Ti2NbPt9 [P4/mmm] was studied in r2SCAN, where its ΔEf equals -0.80 eV per atom.

Within r2SCAN, orthorhombic Ti3AlC [Cmcm, orthorhombic] is found to have a ΔEf of -0.66 eV per atom.

Within r²SCAN+rVV10, orthorhombic C12H12N2O7 [P2_12_12, orthorhombic] is found to have a ΔEf of -0.51 eV per atom.

monoclinic Ba2HgBr6 [P2_1/c, monoclinic] was studied in r²SCAN+rVV10, where its ΔEf equals -1.87 eV per atom.

C10H12Br4CuN2 [C2/c] was studied in r²SCAN+rVV10, where its ΔEf equals -0.16 eV per atom.

Within r²SCAN+U, triclinic NaW7O17(PO4)2 [P1, triclinic] is found to have a ΔEf of -2.28 eV per atom.

Within r2SCAN, hexagonal Mg2Zr3Pd3 [P6_3/mcm, hexagonal] is found to have a ΔEf of -0.56 eV per atom.

Within r²SCAN+rVV10, hexagonal Cs6CdO4 [P6_3mc, hexagonal] is found to have a ΔEf of -1.25 eV per atom.

Within r2SCAN, orthorhombic Ba3InAlSi2 [Imm2, orthorhombic] is found to have a ΔEf of -0.49 eV per atom.

monoclinic Co2Pd5Pt5 [C2/m, monoclinic] was studied in r2SCAN, where its ΔEf equals -0.07 eV per atom.

orthorhombic Pt2Cu [Pnma, orthorhombic] was studied in r2SCAN, where its ΔEf equals -0.13 eV per atom.

tetragonal Tm5Os4Ge10 [P4/mbm, tetragonal] was studied in r2SCAN, where its ΔEf equals -0.59 eV per atom.

tetragonal La2HfN2Te2 [I4/mmm, tetragonal] was studied in r2SCAN, where its ΔEf equals -1.82 eV per atom.

SrGaSi [Pmmm] was studied in r2SCAN, where its ΔEf equals -0.55 eV per atom.

Within r2SCAN, tetragonal Sc2TaRu3 [P4/mmm, tetragonal] is found to have a ΔEf of -0.67 eV per atom.

Within r²SCAN+rVV10, Sc2In3PuTe6 [C2/m] is found to have a ΔEf of -0.97 eV per atom.

Within r²SCAN+rVV10, rhombohedral Fr4CdBi2 [R-3m, rhombohedral] is found to have a ΔEf of -0.46 eV per atom.

Within r2SCAN, tetragonal TcAuAl2 [P4/mmm, tetragonal] is found to have a ΔEf of -0.49 eV per atom.

Within r2SCAN, monoclinic Sc2NiGa3 [Cm, monoclinic] is found to have a ΔEf of -0.67 eV per atom.

Within r2SCAN, tetragonal Rh2TaAl [I4/mmm, tetragonal] is found to have a ΔEf of -0.82 eV per atom.

cubic ordered YGa0.5Al0.5 [Fm-3m, cubic] was studied in r2SCAN, where its ΔEf equals -0.53 eV per atom.

Within r2SCAN, Na2CoAgH6 [P-3m1] is found to have a ΔEf of -0.17 eV per atom.

trigonal NaAgPuI6 [P312, trigonal] was studied in r²SCAN+U, where its ΔEf equals -0.99 eV per atom.

monoclinic Sr2Mg(BO3)2 [C2/m, monoclinic] was studied in r2SCAN, where its ΔEf equals -3.05 eV per atom.

hexagonal LaPdSb [P6_3mc, hexagonal] was studied in r²SCAN+rVV10, where its ΔEf equals -1.26 eV per atom.

Within r²SCAN+rVV10, monoclinic EuUBr6 [C2/c, monoclinic] is found to have a ΔEf of -1.87 eV per atom.

Within r²SCAN+rVV10, rhombohedral Na2CdSnCl6 [R3, rhombohedral] is found to have a ΔEf of -1.62 eV per atom.

Within r2SCAN, cubic Ca3YAu4 [Im-3m, cubic] is found to have a ΔEf of -0.84 eV per atom.

cubic ScCuSn [F-43m, cubic] was studied in r2SCAN, where its ΔEf equals -0.61 eV per atom.

tetragonal Zr3Cu4Sn4 [I-42m, tetragonal] was studied in r2SCAN, where its ΔEf equals -0.32 eV per atom.

Within r2SCAN, orthorhombic La2Mg4IrPt [Amm2, orthorhombic] is found to have a ΔEf of -0.63 eV per atom.

monoclinic RaPb5Br12 [C2/m, monoclinic] was studied in r²SCAN+rVV10, where its ΔEf equals -1.23 eV per atom.